Computed values

formula  space group  system  method  remark  substitution energy [eV]
Zr4Ru7Si6  #229  Hf on the Zr site (Hf_Zr), 1 in 8  DFT-PBEsol  -  0.08
ZrTiSe4  #10  Hf on the Zr site (Hf_Zr), 1 in 4  vdW-DF2  -  0.08
PtTiNb2S8  #156  Hf on the Nb site (Hf_Nb) (site 2 of 2), 1 in 8  r²SCAN+D3(BJ)  -  -1.59
SnSi10C  Pm  Ga substituting for Si (site 10 of 10), 1 in 40  DFT-PBEsol  -  0.53
arsenic selenide  #12  Sc on the As site (Sc_As) (6-fold site), 1 in 12  r²SCAN+rVV10  -  -4.61
Sn2PtS3Se3  P3m1  Sb substituting for Sn (site 2 of 2), 1 in 8  MACE-MPA-0+D3(BJ) (machine-learned potential)  -  0.79
TiIrGe  #187  Sb on the Ge site (Sb_Ge), 1 in 12  PET-OMat-S (machine-learned potential)  -  0.88
zinc-blende gallium(III) phosphide  #216  Co on the Ga site (Co_Ga), 1 in 27  DFT (LDA)  doubtful: it includes the strain energy of another functional's geometry  1.52
La2Pt4PdGa3  #21  Zn on the Ga site (Zn_Ga) (8-fold site), 1 in 9  PET-OMAD-S (machine-learned potential)  -  0.31
Sc3In7  #2  Hf on the Sc site (Hf_Sc) (next to 10 In and 2 Sc), 1 in 9  PET-MAD-S 1.6 (machine-learned potential)  -  0.69
Mo5B3  #69  C on the B site (C_B) (10-fold site), 1 in 12  r²SCAN+SOC  -  2.04
Pt4SSe6Te  #1  Sb on the S site (Sb_S), 1 in 4  hybrid DFT (HSE06)  doubtful: it includes the strain energy of another functional's geometry  0.13